DFT results

1. bare Mo(110), reaction Mo(cht)(CO)3 → Mo(cht)(CO)2* + CO* (Mo(cht)(CO)3 = tricarbonyl(cycloheptatriene)molybdenum), 1.12 nm² cell, gas at 10 Pa: transition-state theory on rev-vdW-DF2//r²SCAN+rVV10 (remark: this method missed its lab check on sticking probabilities; a higher saddle may lie on the way) log10 of the reverse rate constant in s⁻¹ (250 °C) 6.5